Simulation summary

formula, symmetry, system, theory, remark, result, experiment
TiNbAlC, P6₃mc, -, optB88-vdW, -, average DOS within approximately ±0.4 eV of the Fermi level 0.364 states/eV per atom; ΔE relative to the P-3m1 configuration -21.96 meV atom⁻¹, -
InB₂N₃, P6₃/mmc, -, r2SCAN+rVV10, -, average DOS within approximately ±0.4 eV of the Fermi level 0.388 states/eV per atom, -
Co₃NiSi₈, Pmmm, -, revPBE, -, average DOS within approximately ±0.4 eV of the Fermi level 0.262 states/eV per atom, -
Ti₃TaSi₈, Cm, -, DFT (r2SCAN), -, average DOS within approximately ±0.4 eV of the Fermi level 0.312 states/eV per atom, -
PbMnCl₆, Pmma, on the lattice of PbTiCl6, DFT (LDA), doubtful, average DOS within approximately ±0.4 eV of the Fermi level 0.604 states/eV per atom; degree of spin polarisation around EF 46.86 %, -
Ti₄Ni₄GeSi₃, Pm, -, WC, -, average DOS within approximately ±0.4 eV of the Fermi level 0.534 states/eV per atom, -
Y₅Al₃N₈, C2/m, on the lattice of Sc5Al3N8, DFT (PBEsol), -, average DOS within approximately ±0.4 eV of the Fermi level 0.079 states/eV per atom, -
NbWO4, Pmn21, "+3.6% biaxial strain in the (001) plane, other dimensions held", DFT (PBE), -, average DOS within approximately ±0.4 eV of the Fermi level 0.488 states/eV per atom; strain energy 46.60 meV atom⁻¹; mean in-plane stress σ∥ (positive = tensile) 16.84 GPa, -
Na9Si4, Cmcm, -, DFT (LDA), -, average DOS within approximately ±0.4 eV of the Fermi level 0.262 states/eV per atom, -
CoPtNi₄Cu₂, P3m1, -, DFT (PBE), -, average DOS within approximately ±0.4 eV of the Fermi level 1.187 states/eV per atom; degree of spin polarisation around EF -63.22 %; maximum site-projected spin moment 1.787 Bohr magnetons, -
Co4NiSi10, C2/m, +1.6% uniaxial strain along [001], optB88-vdW, -, average DOS within approximately ±0.4 eV of the Fermi level 0.291 states/eV per atom, -
rock-salt ZrN, Fm-3m, -, DFT (PBEsol), -, average DOS within approximately ±0.4 eV of the Fermi level 0.315 states/eV per atom; Hill-averaged shear modulus GH 161.5 GPa; aggregate Young's modulus Y (VRH) 404.2 GPa; Poisson's ratio νH in the Hill approximation 0.251; longitudinal wave velocity of the polycrystalline aggregate 8.100 km s⁻¹; transverse wave speed cT in a polycrystalline solid 4.669 km s⁻¹, "shear modulus = 160 GPa, Young's modulus = 510 GPa (fcc), Poisson's ratio = 0.25"